First-principles data

## PtAu in P4/mmm
CHGNet 0.3.0 (machine-learned potential) results
incompressibility: 207 GPa

## Sn4AsP3 in Pm-3m
SevenNet-0 (machine-learned potential) results
incompressibility: 65 GPa

## MgZnScAl3O8 in R3m
SevenNet-l3i5 (machine-learned potential) results
incompressibility: 174 GPa

## InGaSe3 in R3m
PBE+D3(BJ) results
incompressibility: 36 GPa

## Cd3Hg3S3TeSe2 in P31m
Stillinger-Weber (force field) results
incompressibility: 57 GPa

## CrMnTe2 in R3m
MACE-MPA-0 (machine-learned potential) results
incompressibility: 37 GPa

## Ca2CdC3N6 in C2/m
MACE-MPA-0 (machine-learned potential) results
incompressibility: 75 GPa

## InSn3 in I4/mmm
PET-OMAD-S (machine-learned potential) results
incompressibility: 51 GPa

## Pt2Bi3Sb in R-3
PBEsol results
incompressibility: 101 GPa

## CaCdBi4O12 in Pm
MACE-MPA-0 (machine-learned potential) results
remark: doubtful: the cell is unstable against strain in DFT
incompressibility: 84 GPa